Computed values

We ran HSE06-D3(BJ) on r2SCAN+rVV10 geometries on a bilayer of H-MoSTe (S-Mo-Te from the bottom) on MoSe2 in AbA BcB stacking (sites lettered from the bottom, anions in capitals, strained to a common lattice) (remark: not checked against measurements) and found that its electrostatic potential step (vacuum above minus below) is 1465.3 mV.

We ran r2SCAN on Ga-site Au in monoclinic InGaZnO4 (P2/m) (ordered-cation model, N↑ − N↓ equivalent to 1 μB at q = +1 and 0 μB at q = 0) (remark: such energies were too low in their lab check) and found that its vertical emission energy if radiative (electron capture at charge +1) is 1.05 eV and its vertical photoionization energy (hole release from charge +1) is 0.74 eV.

We ran PBEsol on HSE06 geometries on P on Si's site next to a vacancy of O in alpha-quartz SiO2 (P3221) (charge 0, spin 1/2, about C1 symmetry, nucleus: O with 2 Si at 1.61 to 1.64 Å, 1.64 Å from the atom with the most spin, the higher in isotropic coupling's size of 2 such) and found that its isotropic ¹⁷O hyperfine coupling a is -47.2 MHz, its axial ¹⁷O hyperfine coupling b (A∥ = a + 2b) is -12.3 MHz, its quadrupole coupling eQVzz/h of ¹⁷O is -4.35 MHz and its net spin on the atom (in its Voronoi cell) is 0.078 electrons.

When TaBr4 adsorbed on Al-terminated Al3Ta(110) is calculated with detailed balance with unit sticking on rev-vdW-DF2 (remark: this method missed its lab check on binding energies), the log10 of the desorption rate constant in s⁻¹ (200 °C) is -17.1, the log10 of the desorption rate constant in s⁻¹ (300 °C) is -10.9 and the log10 of the desorption rate constant in s⁻¹ (400 °C) is -6.6.

When a Cl atom (bonded to Si of the surface; 1.6 Å above the adsorbate-free surface's top heavy atom) of reacted InCl3 (split into In (on Si) and 3 × Cl (on Si)) on pristine p(2×2)-reconstructed Si(100) with buckled dimers (surface concentration Γ = 0.85 nm⁻²) is calculated with PBEsol ΔSCF on r2SCAN+rVV10 geometries (remark: its lab check passed, but had no case like this; other products may be lower), the core-level Cl 2p3/2 binding energy (from the vacuum level of the adsorbate-free surface, calibrated to one measured line) is 203.69 eV.

We ran r2SCAN+rVV10 on TaF5 adsorbed on monolayer MoS2 (freestanding) (non-dissociative adsorption, θ = 0.72 nm⁻²) and found that its deformation energy of the surface is 0.02 eV, its deformation energy of the adsorbate is 0.23 eV, its interaction energy of the deformed adsorbate and surface is -0.78 eV, its nonlocal dispersion term of the adsorption energy is -0.32 eV, its zero-point energy change on adsorption is 0.01 eV and its highest harmonic wavenumber of the adsorbate is 725 cm-1.

We ran PBE0-D3(BJ)//ωB97X-D3(BJ) on the gas-phase dissociative ionization e⁻ + SiClI2 → SiI2 + Cl⁺ + 2 e⁻ (remark: not checked against measurements) and found that its thermochemical threshold energy at 0 K is 16.06 eV.

We ran r2SCAN on interstitial H in the near-interface region of the Al2O3/GaN(0001) system (z = 3.7 Å into the a-Al2O3 from interface 1, GaN Ga face (0001) against amorphous Al2O3, coordination 1 O (q = +1) and 2 Al (q = -1)) (remark: one site in one model; its depth differs with its charge; the same calculation in HSE06 missed its lab check) and found that its effective correlation energy U (charge 0) is -3.32 eV.

We ran ωB97M-V/SMD//B3LYP-D4 on the aqueous cleavage of the Zn-O bond of Zn(OH)(H2O)2-OZn(OH)(H2O)2 (a cluster model of an oxide of In, Ga, Zn or Sn, such as IGZO or ITO) by acid hydrolysis with H3O⁺ (hydrolysis reaction, 3 additional explicit waters, etchant concentration 1 mol/L) (remark: this method missed its lab check; the change with temperature is unreliable; a structure keeps a stray imaginary mode; the metal has fewer neighbors than in many solids, so may react far more easily than its film; the metal may hold too few waters; ωB97M-V's barriers on metals are below measured ones; forms with a further bridge, which can be much lower, were left out) and found that its Gibbs energy barrier at 80 °C (largest rise from the reactants or any minimum reached first) is 29.1 kJ/mol, its log10 of the Eyring rate per bond in s⁻¹ (80 °C, 1 mol/L of etchant) is 8.6, its Gibbs energy barrier at 160 °C (largest rise from the reactants or any minimum reached first) is 30.1 kJ/mol and its log10 of the Eyring rate per bond in s⁻¹ (160 °C, 1 mol/L of etchant) is 9.3.

When hydrolysis of the Si–O bond in the SiO2 cluster model Si(OH)3-OSi(OH)F2 by H2O in aqueous solution (model with 3 extra explicit waters, reacting associatively in pure water) is calculated with r2SCAN-D4/SMD//B3LYP-D4 (remark: this method missed its lab check; the change with temperature is unreliable), the log10 of the Eyring rate per bond in s⁻¹ (80 °C, in pure water) is 3.0 and the log10 of the Eyring rate per bond in s⁻¹ (160 °C, in pure water) is 2.9.

When an O atom (bonded to 2 In, 1 Ga and 1 Zn at 1.83 to 2.55 Å) in amorphous In-Ga-Zn-O (In:Ga:Zn = 1:1:4) (melt-quench model no. 3, without defects) is calculated with r2SCAN (remark: such values missed their lab check; a learned potential made the glass), the quadrupole coupling C_Q of ¹⁷O is 3.20 MHz and the field-gradient asymmetry η is 0.54.

We ran transition-state theory on r2SCAN+rVV10 on a Rh monomer on Mo(110) (remark: this method missed its lab check on barriers) and found that its rate per path of hopping in the easiest direction (25 °C) is 13 s⁻¹, its rate per path of hopping in the easiest direction (100 °C) is 2300 s⁻¹, its rate per path of hopping in the easiest direction (250 °C) is 800000 s⁻¹ and its rate per path of hopping in the easiest direction (400 °C) is 2.1e+07 s⁻¹.